Crystal, Symmetry, System, Functional, Remark, Surface energy [J/m²]
Ca2Pt2In, C2/c, "(100) surface, 14.5 Å film", MACE-MPA-0 (machine-learned potential), -, 0.85
IrBiTe, P213, "(001) surface, 9.8 Å film", r2SCAN, -, 0.88
(110) cubic Ca2AuBi surface, "Fm-3m, no. 225", 10.6 Å film, HSE06, doubtful: it includes the strain energy of another functional's geometry, 0.59
(0001) hexagonal ZrZn3 surface, "P63/mmc, no. 194", 6.5 Å film, PBEsol, -, 1.66
(001) orthorhombic CaZnO2 surface, "Pnma, no. 62", 16.0 Å film, HSE06, -, 1.15
(100) tetragonal RuIrCu surface, "P4/nmm, no. 129", 10.7 Å film, r2SCAN, -, 2.75
(110) tetragonal Ru2RhPt surface, "P4mm, no. 99", 3.8 Å film, PBEsol, -, 2.91
Pd2AsTe, P21/c, "(001) surface, 8.6 Å film", HSE12s, doubtful: it includes the strain energy of another functional's geometry, 0.66
(110) tetragonal Al2SbBi surface, "I-42d, no. 122", 17.7 Å film, vdW-DF2, doubtful: it includes the strain energy of another functional's geometry, 0.49
(10-10) trigonal PtAgBi2 surface, "P-3m1, no. 164", 3.8 Å film, HSE12, doubtful: it includes the strain energy of another functional's geometry, 0.42
rutile SnO2, P42/mnm, "(101) surface, 10.7 Å film", LDA, doubtful: it includes the strain energy of another functional's geometry, 1.88
KO3Br, R3m, "(11-20) surface, 5.9 Å film", PET-MAD-S 1.6+D3(BJ) (machine-learned potential), -, 0.28
(10-10) trigonal SrMgAu2Ga2 surface, "P-3m1, no. 164", 7.7 Å film, PBEsol, -, 0.98
YSeF, P63/mmc, "(11-20) surface, 7.9 Å film", r2SCAN, -, 0.74
(100) monoclinic Ti4CO5 surface, "C2/m, no. 12", 6.1 Å film, LDA, -, 0.99
(10-10) hexagonal ScCoGe surface, "P-62m, no. 189", 16.5 Å film, HSE12s, doubtful: it includes the strain energy of another functional's geometry, 2.18
(101) tetragonal ordered Ba2As0.5P0.5 surface, "P4/mmm, no. 123", 17.6 Å film, r2SCAN+D3(BJ), -, 0.47
CuGeAsSe, R3m, "(11-20) surface, 5.9 Å film", r2SCAN, -, 0.57
(11-20) rhombohedral ordered Rb2S0.5Se0.5 surface, "R-3m, no. 166", 8.3 Å film, PET-MAD-S 1.6 (machine-learned potential), -, 0.28
(10-10) hexagonal Sc2As surface, "P-62m, no. 189", 6.3 Å film, LDA, -, 1.42
(110) cubic KNa2P surface, "Fm-3m, no. 225", 10.1 Å film, HSE06, -, 0.34
(010) orthorhombic BeCdSe2 surface, "Pmc21, no. 26", 20.9 Å film, SCAN+rVV10, doubtful: it includes the strain energy of another functional's geometry, 0.54
(11-20) rhombohedral RhNiSi4 surface, "R-3m, no. 166", 7.8 Å film, PBEsol, -, 1.47
(100) orthorhombic BaS3 surface, "Aea2, no. 41", 3.4 Å film, r2SCAN, -, 0.33